Computed values

We ran r²SCAN on ScZrP$_2$ [P4/mmm] and found that its magnetization M is 0.0 μB/atom.
We ran r²SCAN on Sr$_2$BiScO$_6$ [P2$_1$/c] and found that its magnetization M is 0.0 μB/atom.